Simulation summary

Compound, Space group, Theory, Remark, Result
Nb-doped WS2 (10^20.6 cm⁻³) grown at 675 °C with an anion share of 0.7, -, r2SCAN, an upper limit, log10 of the number of compensating elementary charges per cm³ 12
HfZr2, C2/m, r²SCAN, -, mean atomic volume 23.1 A^3/atom